Relaxed structures from a DFT study of Mn substituting for Ru at the coincidence interface of RuAl(110) with O-terminated α-quartz SiO2(0001)

They can include metastable forms and reference structures, such as a clean host or a free molecule. Learned potentials proposed many of the starting structures, and made any amorphous part.

A slab (Al66MnO72Ru65Si30, net moment 1.9 μB), relaxed in r2SCAN with the first 38 atoms held:
234
Lattice="0 8.4365 0 -14.9137 0 0 0 0 36.77" pbc="T T F"
Si -7.204 1.386 15.148
Si -12.244 1.448 15.185
Si -4.684 5.603 15.159
Si -9.737 5.685 15.162
Si -14.626 5.866 15.25
Si -2.287 1.564 15.309
O -5.94 1.934 15.997
O -3.353 5.96 16.013
O -13.342 0.714 16.137
O -10.944 1.733 16.104
O -10.786 4.905 16.141
O -5.75 5.009 16.231
O -13.321 6.007 16.181
O -8.534 6.11 16.173
O -8.107 0.61 16.287
O -1.005 1.626 16.315
O -3.445 1.168 16.419
O -0.766 5.387 16.441
Al -2.356 5.418 17.439
Al -5.171 1.172 17.478
Al -14.395 1.254 17.497
Ru -10.044 3.383 17.598
Ru -6.549 3.363 17.613
Al -11.093 0.989 17.743
Al -8.234 5.227 17.739
Al -11.251 5.661 17.727
Ru -9.485 7.542 17.656
Ru -12.856 7.611 17.681
Ru -3.693 7.573 17.708
Al -8.305 1.555 17.815
Ru -0.801 3.388 17.809
Al -14.129 5.356 17.78
Ru -6.838 7.683 17.772
Al -2.236 1.227 17.909
Ru -3.743 3.349 17.896
Al -5.337 5.646 17.859
Ru -0.823 7.485 17.901
Ru -12.723 3.238 17.984
O -13.851 2.838 6.516
O -3.94 2.79 6.52
O -1.363 6.989 6.505
O -8.907 2.72 6.586
O -11.407 6.955 6.597
O -6.419 6.984 6.591
O -14.807 1.983 7.497
O -4.861 2.014 7.595
O -12.311 6.102 7.625
O -2.321 6.217 7.551
O -9.785 1.904 7.669
O -7.321 6.194 7.672
Si -13.894 3.189 8.094
Si -8.885 3.176 8.137
Si -3.903 3.24 8.072
Si -6.386 7.44 8.143
Si -1.37 7.437 8.057
Si -11.424 7.354 8.165
O -2.024 0.366 8.549
O -9.603 4.502 8.648
O -4.529 4.609 8.582
O -12.161 0.229 8.693
O -7.047 0.357 8.651
O -14.597 4.505 8.655
O -2.67 2.876 9.045
O -12.681 2.799 9.082
O -7.62 2.885 9.1
O -10.179 7.028 9.141
O -5.139 7.108 9.112
O -0.158 7.074 9.058
Si -2.125 1.498 9.686
Si -14.579 5.692 9.74
Si -4.608 5.717 9.746
Si -12.165 1.428 9.768
Si -7.102 1.506 9.776
Si -9.632 5.644 9.783
O -10.678 1.66 10.346
O -13.098 5.896 10.349
O -0.685 1.807 10.356
O -8.163 5.87 10.413
O -3.164 5.987 10.425
O -5.651 1.749 10.45
O -3.145 0.978 10.831
O -8.156 1.051 10.916
O -5.642 5.191 10.874
O -13.167 1.052 10.991
O -10.643 5.183 10.966
O -0.664 5.326 10.961
Si -4.581 1.188 11.531
Si -9.639 1.252 11.516
Si -7.1 5.387 11.538
Si -14.644 1.339 11.578
Si -12.116 5.462 11.561
Si -2.138 5.508 11.582
O -5.074 8.215 12.143
O -0.334 0.001 12.245
O -7.546 3.987 12.211
O -2.606 4.081 12.176
O -10.072 8.3 12.213
O -12.645 4.135 12.306
O -9.653 2.457 12.591
O -12.093 6.668 12.632
O -4.419 2.253 12.74
O -14.618 2.487 12.718
O -7.029 6.534 12.671
O -2.111 6.603 12.781
Si -8.616 3.459 13.312
Si -3.534 3.455 13.337
Si -6.039 7.633 13.307
Si -11.106 7.739 13.32
Si -13.642 3.555 13.438
Si -1.216 7.783 13.425
O -6.902 0.408 13.913
O -11.974 0.524 13.895
O -4.506 4.581 13.928
O -9.375 4.741 13.912
O -14.522 4.74 14.098
O -2.16 0.431 14.164
O -7.92 2.687 14.529
O -5.181 6.995 14.503
O -10.321 7.054 14.541
O -12.827 2.853 14.633
O -2.597 2.951 14.567
O -0.221 7.22 14.566
Ru -12.732 1.351 19.65
Ru -6.72 1.247 19.701
Ru -3.725 5.443 19.714
Ru -9.726 5.492 19.737
Ru -0.83 5.542 19.742
Ru -0.731 1.233 19.794
Ru -9.741 1.258 19.776
Ru -3.824 1.29 19.784
Al -8.246 3.376 19.76
Al -5.326 3.401 19.847
Ru -12.699 5.441 19.76
Ru -6.783 5.498 19.777
Al -11.222 7.583 19.753
Al -5.239 7.583 19.804
Al -14.316 3.422 19.931
Al -11.106 3.401 19.913
Al -2.229 3.351 19.893
Al -14.138 7.593 19.856
Al -8.261 7.598 19.858
Al -2.346 7.637 19.881
Al -14.18 1.266 21.918
Al -11.241 1.276 21.891
Al -8.214 1.251 21.874
Al -5.294 1.274 21.912
Al -2.282 1.257 21.892
Ru -12.709 3.38 21.929
Ru -9.699 3.364 21.943
Ru -6.779 3.382 21.895
Ru -3.777 3.368 21.916
Al -14.214 5.49 21.896
Al -11.205 5.477 21.9
Al -8.258 5.5 21.901
Al -5.25 5.475 21.874
Al -2.29 5.491 21.912
Ru -12.692 7.591 21.895
Ru -9.746 7.602 21.908
Ru -6.744 7.586 21.923
Ru -3.793 7.594 21.925
Ru -0.779 7.593 21.914
Ru -0.796 3.373 21.971
Ru -12.71 1.246 24.035
Ru -9.727 1.269 24.014
Ru -6.763 1.261 24.024
Ru -3.772 1.262 24.006
Ru -0.788 1.26 24.012
Al -14.168 3.372 24.034
Al -11.23 3.374 24.035
Al -8.216 3.377 24.033
Al -5.291 3.371 23.997
Al -2.295 3.374 24.033
Ru -12.715 5.499 24.027
Ru -9.73 5.478 24.029
Ru -6.749 5.489 24.011
Ru -3.782 5.487 24.01
Ru -0.785 5.487 24.012
Al -14.218 7.592 24.022
Al -11.215 7.591 24.021
Al -8.263 7.59 24.037
Al -5.263 7.596 24.048
Al -2.271 7.59 24.024
Al -8.255 1.249 26.11
Al -14.234 1.284 26.099
Al -11.204 1.269 26.083
Al -5.25 1.251 26.119
Al -2.275 1.255 26.103
Ru -3.816 3.374 26.084
Ru -0.761 3.375 26.109
Al -14.229 5.463 26.099
Al -11.215 5.479 26.083
Al -8.246 5.498 26.105
Al -5.254 5.496 26.121
Al -2.276 5.493 26.103
Ru -6.76 7.593 26.145
Ru -3.739 7.592 26.138
Ru -12.645 3.372 26.248
Ru -9.697 3.376 26.182
Ru -6.78 3.372 26.165
Ru -12.776 7.594 26.213
Ru -9.833 7.59 26.237
Ru -0.739 7.591 26.204
Al -2.311 3.373 27.985
Ru -9.743 1.239 28.226
Ru -12.708 1.327 28.15
Al -14.331 3.373 28.245
Al -5.236 3.373 28.17
Ru -12.71 5.42 28.152
Ru -9.742 5.508 28.223
Al -8.224 7.592 28.19
Al -5.241 7.593 28.163
Ru -6.762 1.273 28.257
Ru -3.736 1.263 28.322
Ru -0.813 1.254 28.283
Ru -6.762 5.474 28.257
Ru -3.738 5.484 28.321
Ru -0.812 5.491 28.285
Al -2.251 7.591 28.258
Ru -11.033 3.375 28.426
Mn -8.276 3.373 28.361
Ru -14.089 7.592 28.434
Ru -11.481 7.59 28.446
Al -5.278 1.271 30.13
Al -5.279 5.475 30.13
Al -8.183 0.916 30.224
Al -14.147 1.187 30.164
Al -2.236 1.973 30.221
Ru -12.81 3.372 30.248
Al -2.239 4.772 30.221
Al -14.147 5.556 30.165
Al -8.183 5.831 30.223
Al -11.24 1.332 30.276
Al -11.24 5.414 30.276
Ru -9.855 7.591 30.313

A slab (Al66MnO72Ru65Si30, net moment 0.1 μB), relaxed in r2SCAN with the first 38 atoms held:
234
Lattice="0 8.4365 0 -14.9137 0 0 0 0 36.77" pbc="T T F"
Si -7.204 1.386 15.148
Si -12.244 1.448 15.185
Si -4.684 5.603 15.159
Si -9.737 5.685 15.162
Si -14.626 5.866 15.25
Si -2.287 1.564 15.309
O -5.94 1.934 15.997
O -3.353 5.96 16.013
O -13.342 0.714 16.137
O -10.944 1.733 16.104
O -10.786 4.905 16.141
O -5.75 5.009 16.231
O -13.321 6.007 16.181
O -8.534 6.11 16.173
O -8.107 0.61 16.287
O -1.005 1.626 16.315
O -3.445 1.168 16.419
O -0.766 5.387 16.441
Al -2.356 5.418 17.439
Al -5.171 1.172 17.478
Al -14.395 1.254 17.497
Ru -10.044 3.383 17.598
Ru -6.549 3.363 17.613
Al -11.093 0.989 17.743
Al -8.234 5.227 17.739
Al -11.251 5.661 17.727
Ru -9.485 7.542 17.656
Ru -12.856 7.611 17.681
Ru -3.693 7.573 17.708
Al -8.305 1.555 17.815
Ru -0.801 3.388 17.809
Al -14.129 5.356 17.78
Ru -6.838 7.683 17.772
Al -2.236 1.227 17.909
Ru -3.743 3.349 17.896
Al -5.337 5.646 17.859
Ru -0.823 7.485 17.901
Ru -12.723 3.238 17.984
O -13.851 2.838 6.516
O -3.94 2.791 6.52
O -1.362 6.99 6.505
O -8.908 2.721 6.586
O -11.408 6.956 6.597
O -6.42 6.984 6.592
O -14.808 1.984 7.496
O -4.862 2.015 7.595
O -12.312 6.102 7.625
O -2.321 6.219 7.551
O -9.785 1.905 7.669
O -7.323 6.195 7.674
Si -13.894 3.19 8.094
Si -8.886 3.176 8.138
Si -3.904 3.241 8.072
Si -6.387 7.44 8.143
Si -1.37 7.438 8.057
Si -11.425 7.354 8.165
O -2.024 0.367 8.548
O -9.604 4.503 8.649
O -4.529 4.611 8.581
O -12.163 0.229 8.694
O -7.046 0.358 8.65
O -14.596 4.507 8.654
O -2.672 2.877 9.046
O -12.681 2.8 9.082
O -7.621 2.885 9.101
O -10.179 7.028 9.141
O -5.14 7.109 9.113
O -0.159 7.075 9.059
Si -2.126 1.498 9.686
Si -14.58 5.693 9.74
Si -4.608 5.717 9.746
Si -12.166 1.429 9.769
Si -7.103 1.507 9.776
Si -9.633 5.644 9.784
O -10.679 1.66 10.346
O -13.099 5.898 10.349
O -0.687 1.807 10.357
O -8.163 5.87 10.413
O -3.165 5.988 10.425
O -5.652 1.75 10.451
O -3.146 0.977 10.83
O -8.157 1.05 10.916
O -5.643 5.191 10.874
O -13.169 1.053 10.992
O -10.644 5.184 10.966
O -0.664 5.325 10.96
Si -4.582 1.187 11.531
Si -9.64 1.251 11.516
Si -7.1 5.387 11.538
Si -14.645 1.339 11.579
Si -12.117 5.462 11.561
Si -2.139 5.508 11.582
O -5.074 8.215 12.142
O -0.335 0.001 12.245
O -7.547 3.987 12.211
O -2.607 4.081 12.176
O -10.072 8.299 12.213
O -12.647 4.135 12.305
O -9.653 2.456 12.591
O -12.094 6.667 12.633
O -4.419 2.252 12.74
O -14.619 2.487 12.719
O -7.03 6.534 12.672
O -2.111 6.602 12.781
Si -8.616 3.459 13.312
Si -3.534 3.455 13.337
Si -6.039 7.633 13.307
Si -11.106 7.738 13.321
Si -13.642 3.555 13.438
Si -1.216 7.783 13.425
O -6.903 0.407 13.913
O -11.974 0.524 13.895
O -4.506 4.581 13.928
O -9.375 4.74 13.912
O -14.522 4.74 14.098
O -2.161 0.431 14.164
O -7.92 2.687 14.528
O -5.181 6.995 14.503
O -10.321 7.054 14.541
O -12.827 2.853 14.633
O -2.597 2.951 14.567
O -0.221 7.22 14.566
Ru -12.731 1.352 19.649
Ru -6.721 1.247 19.7
Ru -3.725 5.443 19.714
Ru -9.725 5.491 19.738
Ru -0.831 5.543 19.742
Ru -0.731 1.232 19.795
Ru -9.741 1.259 19.777
Ru -3.823 1.291 19.784
Al -8.244 3.375 19.76
Al -5.327 3.401 19.847
Ru -12.698 5.442 19.76
Ru -6.783 5.499 19.776
Al -11.22 7.582 19.753
Al -5.24 7.584 19.803
Al -14.318 3.423 19.927
Al -11.105 3.402 19.911
Al -2.229 3.351 19.892
Al -14.135 7.593 19.856
Al -8.263 7.598 19.859
Al -2.348 7.638 19.88
Al -8.218 1.249 21.877
Al -14.181 1.264 21.915
Al -11.24 1.278 21.894
Al -5.293 1.275 21.908
Al -2.279 1.258 21.896
Ru -12.712 3.38 21.922
Ru -9.697 3.365 21.94
Ru -6.779 3.382 21.896
Ru -3.777 3.368 21.917
Al -14.215 5.492 21.894
Al -11.206 5.477 21.902
Al -8.261 5.503 21.905
Al -5.248 5.476 21.87
Al -2.288 5.491 21.916
Ru -12.689 7.591 21.898
Ru -9.75 7.602 21.914
Ru -6.743 7.587 21.922
Ru -3.792 7.595 21.923
Ru -0.78 7.593 21.912
Ru -0.795 3.374 21.969
Ru -12.717 1.253 24.032
Ru -9.732 1.275 24.023
Ru -6.758 1.266 24.02
Ru -3.773 1.264 24.006
Ru -0.782 1.265 24.015
Al -14.165 3.372 24.035
Al -11.238 3.374 24.019
Al -8.216 3.377 24.04
Al -5.289 3.371 24.003
Al -2.295 3.375 24.034
Ru -12.722 5.492 24.024
Ru -9.735 5.472 24.037
Ru -6.743 5.484 24.007
Ru -3.782 5.487 24.01
Ru -0.778 5.483 24.015
Al -14.214 7.592 24.011
Al -11.226 7.591 24.038
Al -8.258 7.59 24.029
Al -5.262 7.597 24.042
Al -2.268 7.59 24.019
Al -8.229 1.235 26.088
Al -14.215 1.274 26.128
Al -11.243 1.261 26.085
Al -5.259 1.26 26.119
Al -2.277 1.26 26.101
Ru -3.816 3.375 26.092
Ru -0.752 3.375 26.099
Al -14.21 5.474 26.128
Al -11.253 5.488 26.084
Al -8.218 5.514 26.084
Al -5.263 5.489 26.123
Al -2.278 5.489 26.102
Ru -6.749 7.594 26.146
Ru -3.742 7.592 26.127
Ru -12.624 3.374 26.241
Ru -9.683 3.376 26.203
Ru -6.81 3.374 26.202
Ru -12.768 7.594 26.201
Ru -9.811 7.591 26.236
Ru -0.758 7.592 26.167
Al -2.285 3.374 27.99
Ru -9.744 1.199 28.147
Ru -9.742 5.549 28.142
Ru -12.709 1.287 28.228
Al -14.246 3.372 28.183
Al -5.251 3.375 28.174
Ru -12.711 5.459 28.23
Al -8.14 7.593 28.225
Al -5.219 7.593 28.158
Al -2.263 7.592 28.242
Ru -6.754 1.285 28.261
Ru -3.741 1.269 28.305
Ru -0.815 1.27 28.306
Ru -6.754 5.464 28.263
Ru -3.74 5.478 28.306
Ru -0.813 5.477 28.304
Ru -10.985 3.376 28.435
Ru -8.392 3.373 28.422
Mn -14.207 7.593 28.377
Ru -11.417 7.59 28.434
Al -5.255 1.276 30.136
Al -5.254 5.469 30.136
Al -8.321 1.398 30.176
Al -14.264 1.63 30.216
Al -2.276 1.952 30.225
Al -2.275 4.794 30.224
Al -14.268 5.113 30.217
Al -8.324 5.347 30.174
Ru -9.61 7.591 30.24
Al -11.201 1.189 30.272
Ru -12.572 3.373 30.327
Al -11.199 5.556 30.273

A slab (Al66MnO72Ru65Si30, net moment 2.8 μB), relaxed in r2SCAN with the first 38 atoms held:
234
Lattice="0 8.4365 0 -14.9137 0 0 0 0 36.77" pbc="T T F"
Si -7.204 1.386 15.148
Si -12.244 1.448 15.185
Si -4.684 5.603 15.159
Si -9.737 5.685 15.162
Si -14.626 5.866 15.25
Si -2.287 1.564 15.309
O -5.94 1.934 15.997
O -3.353 5.96 16.013
O -13.342 0.714 16.137
O -10.944 1.733 16.104
O -10.786 4.905 16.141
O -5.75 5.009 16.231
O -13.321 6.007 16.181
O -8.534 6.11 16.173
O -8.107 0.61 16.287
O -1.005 1.626 16.315
O -3.445 1.168 16.419
O -0.766 5.387 16.441
Al -2.356 5.418 17.439
Al -5.171 1.172 17.478
Al -14.395 1.254 17.497
Ru -10.044 3.383 17.598
Ru -6.549 3.363 17.613
Al -11.093 0.989 17.743
Al -8.234 5.227 17.739
Al -11.251 5.661 17.727
Ru -9.485 7.542 17.656
Ru -12.856 7.611 17.681
Ru -3.693 7.573 17.708
Al -8.305 1.555 17.815
Ru -0.801 3.388 17.809
Al -14.129 5.356 17.78
Ru -6.838 7.683 17.772
Al -2.236 1.227 17.909
Ru -3.743 3.349 17.896
Al -5.337 5.646 17.859
Ru -0.823 7.485 17.901
Ru -12.723 3.238 17.984
O -13.852 2.835 6.514
O -3.941 2.789 6.518
O -1.367 6.983 6.504
O -8.907 2.718 6.584
O -11.406 6.954 6.595
O -6.418 6.982 6.589
O -14.806 1.979 7.496
O -4.86 2.009 7.592
O -12.308 6.099 7.623
O -2.321 6.211 7.554
O -9.783 1.901 7.666
O -7.32 6.191 7.67
Si -13.892 3.185 8.092
Si -8.884 3.172 8.135
Si -3.903 3.235 8.071
Si -6.384 7.436 8.141
Si -1.37 7.432 8.056
Si -11.422 7.351 8.164
O -2.024 0.36 8.549
O -9.602 4.498 8.649
O -4.532 4.602 8.585
O -12.16 0.225 8.694
O -7.045 0.352 8.652
O -14.595 4.501 8.655
O -2.669 2.872 9.042
O -12.677 2.796 9.078
O -7.618 2.881 9.097
O -10.175 7.025 9.138
O -5.137 7.104 9.11
O -0.155 7.07 9.055
Si -2.123 1.494 9.684
Si -14.576 5.689 9.738
Si -4.606 5.714 9.746
Si -12.163 1.426 9.767
Si -7.1 1.504 9.775
Si -9.629 5.642 9.782
O -10.675 1.657 10.343
O -13.095 5.893 10.347
O -5.648 1.748 10.448
O -0.683 1.803 10.353
O -8.159 5.867 10.41
O -3.161 5.985 10.421
O -3.143 0.976 10.831
O -8.153 1.051 10.916
O -5.638 5.192 10.878
O -13.165 1.053 10.991
O -10.64 5.184 10.966
O -0.661 5.325 10.96
Si -4.579 1.187 11.53
Si -9.636 1.252 11.514
Si -7.098 5.387 11.538
Si -14.642 1.34 11.577
Si -12.113 5.462 11.56
Si -2.136 5.508 11.58
O -5.073 8.215 12.143
O -0.33 0.003 12.247
O -7.544 3.988 12.213
O -2.604 4.082 12.177
O -10.068 8.301 12.214
O -12.641 4.137 12.308
O -9.651 2.459 12.588
O -12.092 6.671 12.628
O -4.417 2.254 12.737
O -14.617 2.491 12.714
O -7.03 6.536 12.67
O -2.11 6.605 12.777
Si -8.615 3.46 13.311
Si -3.533 3.456 13.336
Si -6.039 7.633 13.306
Si -11.104 7.74 13.32
Si -13.641 3.556 13.437
Si -1.215 7.784 13.424
O -6.902 0.408 13.913
O -11.973 0.525 13.894
O -4.505 4.581 13.928
O -9.375 4.741 13.912
O -14.521 4.741 14.098
O -2.16 0.431 14.163
O -7.92 2.687 14.529
O -5.181 6.995 14.502
O -10.321 7.053 14.541
O -12.828 2.853 14.633
O -2.596 2.951 14.567
O -0.221 7.22 14.566
Ru -12.732 1.353 19.65
Ru -6.72 1.248 19.7
Ru -3.724 5.442 19.712
Ru -9.726 5.492 19.737
Ru -0.829 5.543 19.744
Ru -0.731 1.232 19.796
Ru -9.742 1.259 19.776
Ru -3.823 1.291 19.782
Al -8.248 3.376 19.759
Al -5.326 3.401 19.846
Ru -12.699 5.442 19.762
Ru -6.783 5.497 19.776
Al -11.222 7.583 19.754
Al -5.24 7.583 19.803
Al -14.318 3.423 19.93
Al -11.106 3.402 19.913
Al -2.227 3.351 19.894
Al -14.136 7.593 19.857
Al -8.263 7.598 19.857
Al -2.343 7.638 19.879
Al -8.219 1.248 21.876
Al -14.181 1.264 21.92
Al -11.241 1.278 21.895
Al -5.291 1.273 21.91
Al -2.282 1.257 21.895
Ru -12.714 3.379 21.927
Ru -9.697 3.364 21.938
Ru -6.78 3.382 21.89
Ru -3.777 3.368 21.914
Al -14.214 5.49 21.899
Al -11.206 5.475 21.903
Al -8.263 5.502 21.903
Al -5.247 5.476 21.872
Al -2.29 5.491 21.914
Ru -12.691 7.591 21.902
Ru -9.751 7.601 21.911
Ru -6.745 7.587 21.92
Ru -3.788 7.595 21.917
Ru -0.776 7.593 21.916
Ru -0.795 3.373 21.973
Ru -12.714 1.241 24.039
Ru -9.728 1.284 24.023
Ru -6.761 1.265 24.02
Ru -3.771 1.265 24.009
Ru -0.789 1.26 24.016
Al -14.166 3.372 24.038
Al -11.246 3.374 24.016
Al -8.213 3.377 24.033
Al -5.289 3.371 23.991
Al -2.299 3.374 24.032
Ru -12.719 5.504 24.032
Ru -9.732 5.464 24.036
Ru -6.747 5.485 24.007
Ru -3.78 5.485 24.013
Ru -0.786 5.487 24.017
Al -14.213 7.592 24.036
Al -11.21 7.591 24.033
Al -8.275 7.59 24.028
Al -5.247 7.595 24.023
Al -2.273 7.59 24.021
Al -8.246 1.232 26.096
Al -14.237 1.283 26.101
Al -11.207 1.265 26.075
Al -5.253 1.262 26.121
Al -2.28 1.254 26.113
Ru -3.824 3.375 26.088
Ru -0.768 3.375 26.106
Al -14.232 5.465 26.102
Al -11.217 5.482 26.075
Al -8.236 5.516 26.092
Al -5.257 5.487 26.123
Al -2.281 5.493 26.114
Ru -6.731 7.594 26.099
Ru -3.739 7.592 26.134
Ru -12.624 3.372 26.245
Ru -9.705 3.376 26.209
Ru -6.813 3.373 26.185
Ru -0.748 7.592 26.196
Ru -12.759 7.593 26.279
Ru -9.831 7.59 26.25
Al -2.32 3.374 27.987
Ru -12.703 1.342 28.135
Ru -12.705 5.406 28.138
Al -8.099 7.593 28.123
Ru -9.739 1.138 28.226
Ru -6.762 1.278 28.238
Al -14.332 3.374 28.215
Al -5.26 3.375 28.172
Ru -6.763 5.471 28.239
Ru -9.738 5.609 28.223
Al -5.231 7.594 28.16
Ru -3.75 1.266 28.334
Ru -0.816 1.264 28.294
Ru -3.752 5.481 28.335
Ru -0.817 5.482 28.295
Al -2.253 7.592 28.256
Ru -10.991 3.375 28.441
Ru -8.376 3.373 28.352
Ru -14.13 7.592 28.454
Ru -11.521 7.592 28.545
Al -5.309 1.278 30.14
Al -5.312 5.472 30.141
Al -14.126 1.127 30.172
Al -11.271 1.396 30.233
Al -8.277 1.722 30.209
Al -2.249 1.97 30.224
Ru -12.851 3.372 30.225
Al -2.251 4.775 30.224
Al -8.278 5.025 30.21
Al -11.27 5.348 30.232
Al -14.128 5.616 30.172
Mn -9.658 7.591 30.243
